First-principles data

Crystal; Space group; Method; Theoretical band gap [eV]
BaAs3; C2/m; LDA; 0.00